DFT results

When a neutral lanthanum-site vacancy (V_La) (12-fold site) in monoclinic La2Zn2In3 intermetallic (No. 11) (28-atom host supercell, chemical potentials taken from the elemental phases) is calculated with HSE (remark: doubtful: it includes the strain energy of another functional's geometry), the E_form is 3.84 eV.

We ran PET-OMat-S (machine-learned potential) on ScInS2 (P63/mmc) and found that its min. optical phonon freq. at Γ (imag. as negative) is 32.82 cm^-1.

When tetragonal YCoSi (yttrium cobalt silicide) (No. 129) is calculated with GGA-PBEsol, the electronic DOS in a window of about ±0.4 eV centered on the Fermi energy is 0.882 states/eV per atom.

We ran DD-RSH-CAM on a niobium substitutional on hafnium (Nb_Hf) in monoclinic HfGaF5 (hafnium gallium fluoride) (No. 15) (1/4 substitution) and found that its computed HOMO-LUMO energy gap ΔE_HL is 5.841 eV and its total spin magnetic moment of the cell is 1 μ_B.

When the (100) face of orthorhombic KNa2P (potassium sodium phosphide) (No. 59) (t_film = 4.9 Å) is calculated with evGW0@r2SCAN, the computed lowest direct bandgap is 1.786 eV.

When monoclinic La5Sn2O12 (lanthanum tin oxide) (No. 12) is calculated with HSE12s, the electronic DOS in a window of about ±0.4 eV centered on the Fermi energy is 0.760 states/eV per atom.

We ran r²SCAN on Re substituting for Mn in YMnCo4 (F-43m) (1 in 4) (remark: doubtful) and found that its total spin magnetic moment of the cell is 38.72 μ_B.

We ran GGA-PBEsol on neutral interstitial tantalum (Ta_i) in tetragonal Sr2TaNbO6 (strontium tantalum niobium oxide) (No. 123) (periodic cell with 30 atoms) and found that its electronic DOS in a window of about ±0.4 eV centered on the Fermi energy is 0.275 states/eV per atom.

We ran rVV10 on trigonal BaTiAs2O8 (No. 147) and found that its computed width of the largest electronic gap close to E_F is 2.893 eV and its computed HOMO-LUMO energy gap ΔE_HL is 2.893 eV.

We ran r²SCAN on a neutral Ga vacancy (next to 1 In and 3 Te) in a sheet of In3Ga3STe5 (60-atom cell) (remark: doubtful) and found that its CBM depth below vacuum is 5.15 eV.

We ran HISS on orthorhombic WHg2TlF6 (tungsten mercury thallium fluoride) (No. 71) and found that its electronic DOS in a window of about ±0.2 eV centered on the Fermi energy is 0.557 states/eV per atom.

When a (100)-oriented film of ZrMo4 intermetallic (approximately 7 Å thick, {210} in cubic notation) is calculated with optPBE-vdW, the electronic DOS in a window of about ±0.2 eV centered on the Fermi energy is 0.929 states/eV per atom.

We ran OFR2 on an atomically thin sheet of monoclinic NbMoSe2Te2 (No. 8) (1-layer) (remark: doubtful: it includes the strain energy of another functional's geometry) and found that its formation energy per atom is -0.56 eV/atom.

We ran HSE on a bromine substitutional on sulfur (Br_S) in cubic SnSSe (No. 216) (1/16 substitution) (remark: doubtful: it includes the strain energy of another functional's geometry) and found that its energy of substitution is 0.00 eV.

We ran r²SCAN on neutral antisite potassium on the lanthanum sublattice (K_La) in monoclinic KLaSiS4 (No. 4) (periodic cell with 28 atoms) (remark: doubtful: the moment doesn't fit the electron count, so bands are partly filled on this k-mesh) and found that its computed width of the largest electronic gap close to E_F is 3.275 eV and its computed HOMO-LUMO energy gap ΔE_HL is 0.000 eV.

When V2MoO6 (P42/mnm) is calculated with HSE, the electronic DOS in a window of about ±0.4 eV centered on the Fermi energy is 0.442 states/eV per atom.

When the (100) face of orthorhombic MgZnSe2 (magnesium zinc selenide) (No. 31) (t_film = 10.2 Å) is calculated with GGA-PBEsol, the ionization potential (IP) is 5.94 eV.

Experiment gives RuPS (P21/c) a density of 6.04 g/cm³ (arsenopyrite type, 298 K, X-ray density). We ran HSE on monoclinic RuPS (No. 14) and found that its lattice parameter along the a axis is 5.696 Å, its cell length b is 5.743 Å, its cell parameter along the c axis is 5.767 Å, its ρ is 6.177 g/cc, its mean NN distance is 2.236 Å and its lattice parameter β (conventional cell) is 110.7 °.

When a (101)-oriented film of Fe8N (iron nitride) (approximately 8 Å thick, with Al on the outermost Fe sites) is calculated with optPBE-vdW, the electronic DOS in a window of about ±0.2 eV centered on the Fermi energy is 0.802 states/eV per atom, the spin polarisation in the vicinity of the Fermi level is -5.99 % and the largest atomic spin magnetic moment is 2.752 μ_B.

When hexagonal CaPd4Ga6 intermetallic (No. 187) is calculated with MS1, the electronic DOS in a window of about ±0.4 eV centered on the Fermi energy is 0.352 states/eV per atom.

In the lab, bulk Ni2Si (Pnma) shows a band gap of 0 eV (metallic, no gap). When the (111) surface of Ni2Si (Fm-3m) (6.1 Å film) is calculated with HSE, the computed VBM–CBM gap is 0.00 eV.

When rhombohedral Zr3VTe8 (zirconium vanadium telluride) (No. 166) is calculated with rVV10, the volume is 31.2 Å^3/atom.

When tetragonal BaGa3Si (barium gallium silicide) (No. 107) is calculated with HSE12s, the electronic DOS in a window of about ±0.4 eV centered on the Fermi energy is 0.213 states/eV per atom.

When a neutral Au-on-Pt antisite in PtAu7 (Fm-3m) (32-atom cell, Au-rich) is calculated with GGA-PBEsol, the E_form is -0.01 eV.